formula  space group  system  theory  remark  shortest interatomic distance d(Al–O) at the highest stress for pairs that were neighbours before straining [Å]  largest separation of initially neighbouring aluminum and oxygen atoms at the highest stress reached [Å]
Al2O3  No. 167  corundum phase, relaxed shear deformation on the (11-20) plane in the [1-100] direction  DFT (r2SCAN)  past the first instability in r2SCAN  1.78  2.29